α-cristobalite SiO2(101) with 4.9 single silanols per nm², reaction O-AlMe2* + O3 → O-AlMe(CH2-OOOH)* (oxidant's insertion; following O-H* + AlMe3 → O-AlMe2* + CH4; the grafted Al is bonded to one O and one OH of the surface), 1.63 nm² cell by rev-vdW-DF2//r2SCAN+rVV10 (remark: not checked against measurements; a lower path may exist; one determinant describes ozone poorly) → activation barrier (from the adsorbed state) 0.78 eV, transition-state energy (relative to the separated reactants) 0.35 eV, reverse barrier 2.03 eV